{"compound": "MgZnO2 (Pmc21) with Cl on 1.56% of the O sites (6.6×10²⁰ cm⁻³)", "system": "ordered alloy, periodic array of neutral dopants, site beside 2 Mg and 2 Zn, at the undoped r2SCAN lattice, site symmetry m", "method": "DFT (r2SCAN)", "remark": "not checked against measurements; another form is close in energy, and other methods may prefer it", "average Cl nearest-neighbor distance [Å]": 2.419, "minimum nearest-neighbour distance of Cl [Å]": 2.385, "maximum nearest-neighbour distance of Cl [Å]": 2.515, "distance of Cl from the ideal lattice position [Å]": 0.13, "⟨d_NN⟩ of the replaced atom in the pure host [Å]": 1.977, "mean normal strain (ε_xx + ε_yy + ε_zz)/3 on freeing the cell [%]": 0.387}